PBEsol run on (001) C54 TiSi2 surface, thickness t = 12.8 Å finished: mean NN distance = 2.506 Å, vertical distance between the film's topmost and bottommost nuclei = 10.64 Å, shortest nearest-neighbor distance = 2.483 Å
PBEsol run on LaY2AlO6 in Cmc2_1 finished: electron effective mass m* = 0.48 m0
PBE+D3(BJ) run on SbSI in Pnma, Te substituting for I, 12.5% Te finished: lattice parameter a = 8.430 Å, lattice constant b = 4.057 Å, c-axis lattice parameter = 9.997 Å, average of the 2 shortest interatomic distances from the doping site = 3.009 Å, relative change in mean atomic volume = -1.127 %
PBEsol run on (110) TaWMo2 surface in Fm-3m, thickness t = 6.8 Å finished: electronic density of states near the Fermi level (within about 0.2 eV) = 1.099 states/eV per atom
PBE run on stishovite (SiO2), (001) surface plane, thickness t = 5.3 Å (remark: doubtful: it includes the strain energy of another functional's geometry) finished: E_surf = 0.59 J/m2 [experiment: SiO2 (amorphous): mean surface energy 0.259 J/m² (296 K, heat of solution)]
PBE run on Al6Sb5As in P31m (remark: doubtful: it includes the strain energy of another functional's geometry) finished: mixing enthalpy with respect to P63mc AlSb and P63mc AlAs = 10.10 meV atom⁻¹
r2SCAN+D3(BJ) run on WMoS3Se in P3m1, neutral S-on-Se antisite, 24-atom cell finished: mean outward displacement of first-shell atoms from the defect site = -0.021 Å, max. displacement of host atoms = 0.021 Å
WC run on PdCd3, thin film exposing the (111) face, thickness of about 7 Å, with substitution of the outermost Cd by Ag (remark: doubtful) finished: electronic density of states near the Fermi level (within about 0.2 eV) = 0.534 states/eV per atom
PBE run on TaV in Cmmm finished: atomic volume = 16.1 Å³/atom
PBE+D3(BJ) run on ordered Hf0.75Zr0.25Se2 in P2/m finished: mean spacing of neighbouring layers = 6.070 Å
PBE run on (11-20) YInN2 surface in R-3m, thickness t = 5.2 Å finished: E_surf = 1.91 J/m2
PBEsol run on Zr2CN in R-3m finished: electronic density of states near the Fermi level (within about 0.2 eV) = 0.252 states/eV per atom, mean Fermi velocity ⟨vF⟩ = 8.169 10⁵ m/s
LDA run on GeIn2Te4, neutral vacancy on the Te sublattice (VTe) (6-fold site) in a sheet, 28-site supercell finished: electronic density of states near the Fermi level (within about 0.4 eV) = 0.268 states/eV per atom
LDA run on ordered WSe0.5Te1.5 in P3m1, Bi dopant on a Te site (BiTe) (site 3 of 3), 1/12 substitution (remark: doubtful: it includes the strain energy of another functional's geometry) finished: substitutional energy = 1.45 eV
LDA run on (11-20) ordered AlP0.5As0.5 surface in R3m, thickness t = 5.9 Å finished: theoretical minimum vertical band gap = 0.273 eV
PBE run on NiFe, thin film exposing the (101) face, thickness of about 10 Å, with substitution of the outermost Fe by Pt finished: net magnetization = 1.15 Bohr magnetons per atom
PBEsol run on Sc2GaPO7 in Cm finished: theoretical bandgap energy = 4.59 eV
r2SCAN run on ordered Ge0.25Si0.75 in P2/m finished: lattice parameter a = 6.724 Å, lattice constant b = 3.890 Å, c-axis lattice parameter = 6.726 Å
PBEsol run on (010) ZrTiNiSi3 surface in Amm2, thickness t = 7.4 Å finished: work function φ = 4.34 eV
r2SCAN+rVV10 run on SnSSe in P63mc, sheet, 1 layer (remark: doubtful) finished: ionisation energy = 6.60 eV
PBEsol run on CdTiPAs in R3m, neutral vacancy on the Ti sublattice (VTi), biaxially strained by +1% in the (0001) plane (ordered-cell indices), supercell of 32 atoms finished: mean outward displacement of first-shell atoms from the defect site = -0.619 Å, max. displacement of host atoms = 1.985 Å
RPBE run on Ge2SiC in P3m1, (11-20) surface, 5.4 Å film finished: electronic density of states near the Fermi level (within about 0.2 eV) = 0.587 states/eV per atom
PBE run on (100) TiVO4 surface in Cmmm, thickness t = 9.8 Å finished: E_surf = 0.57 J/m2
LDA run on TiGeSi in F222, Sn substituting for Si, 1 in 12 finished: electronic density of states near the Fermi level (within about 0.4 eV) = 0.391 states/eV per atom
PBEsol run on ordered Mg0.2Zn0.2Cd0.6O in Cm finished: mixing enthalpy with respect to Cm MgZn4O5 and Cm MgCd4O5 = 7.569 meV atom⁻¹
SevenNet-0 (machine-learned potential) run on Co2Ni in P-3m1 finished: C44 = 58.82 GPa, Poisson's ratio (Hill) = 0.325, polycrystalline longitudinal sound velocity = 5.443 km s⁻¹, polycrystalline shear wave velocity = 2.772 km s⁻¹, θD from elastic constants = 417.3 K
r2SCAN run on ordered WAsI0.75Br0.25 in Pm (remark: doubtful: it includes the strain energy of another functional's geometry) finished: mixing enthalpy with respect to Pm WAsI and Pm WAsBr = -6.026 meV atom⁻¹
PBE run on ordered Hf0.5Ti0.5Si0.5Ge0.5 in Pmmm finished: electronic density of states near the Fermi level (within about 0.4 eV) = 0.566 states/eV per atom, mixing enthalpy with respect to Pmmm Ti2SiGe and Pmmm Hf2SiGe = 8.153 meV atom⁻¹
PET-OMat-S (machine-learned potential) run on WCu5 in P6322 finished: ΔHf = 0.33 eV atom⁻¹
revPBE run on InPN2O in Cm finished: atomic volume = 14.0 Å³/atom
PBE run on scheelite-type AgReO4 finished: theoretical minimum vertical band gap = 2.519 eV
PBEsol run on MoAl5 in P6_322, neutral antisite Al on the Mo sublattice (AlMo), 48-site supercell finished: electronic density of states near the Fermi level (within about 0.4 eV) = 0.282 states/eV per atom